Within DFT (r2SCAN), Sn (I41/amd) (white-tin-type structure, in tension along [110], other stresses relaxed) is found to have a shortest Sn-Sn distance (among the unstrained crystal's neighbours, at the highest stress) of 3.11 Å and a longest Sn-Sn distance (among the unstrained crystal's neighbours, at the highest stress) of 3.17 Å.